monoclinic Mg$_{7}$Pd$_{2}$Zn$_{2}$ [C2/m] was studied in r2SCAN meta-GGA, where its colour CIELAB (L*) equals 89, its colour CIELAB (a*) equals 0.00, its colour CIELAB (b*) equals 2 and its colour CIELAB (C*) equals 2. tetragonal YCuAs$_{2}$ [I4/mmm] was studied in r2SCAN meta-GGA, where its colour CIELAB (L*) equals 73, its colour CIELAB (a*) equals 4, its colour CIELAB (b*) equals 1 and its colour CIELAB (C*) equals 4. La2ScPd3Al4 [P-4m2] was studied in r2SCAN meta-GGA, where its colour CIELAB (L*) equals 79, its colour CIELAB (a*) equals 3, its colour CIELAB (b*) equals 4 and its colour CIELAB (C*) equals 5. orthorhombic Ba$_{4}$Pt$_{3}$Cu [Pmm2] was studied in r2SCAN meta-GGA, where its colour CIELAB (L*) equals 71, its colour CIELAB (a*) equals -3, its colour CIELAB (b*) equals 0.00 and its colour CIELAB (C*) equals 3. hexagonal Y$_{3}$Rh$_{9}$Sn$_{3}$P$_{2}$ [P$\bar{6}$2m] was studied in r2SCAN meta-GGA, where its colour CIELAB (L*) equals 76, its colour CIELAB (a*) equals 2, its colour CIELAB (b*) equals 3 and its colour CIELAB (C*) equals 4. Within r2SCAN meta-GGA, tetragonal Ba$_{2}$Au$_{4}$AlSi$_{3}$ [P$\bar{4}$m2] is found to have a colour CIELAB (L*) of 76, a colour CIELAB (a*) of 2, a colour CIELAB (b*) of 1 and a colour CIELAB (C*) of 2. Within r2SCAN+rVV10, LaScC [Pmmn] is found to have a colour CIELAB (L*) of 70, a colour CIELAB (a*) of 0.00, a colour CIELAB (b*) of 1 and a colour CIELAB (C*) of 1. ScMgPd2Ga2 [P-3m1] was studied in r2SCAN meta-GGA, where its colour CIELAB (L*) equals 75, its colour CIELAB (a*) equals 13, its colour CIELAB (b*) equals 5 and its colour CIELAB (C*) equals 14.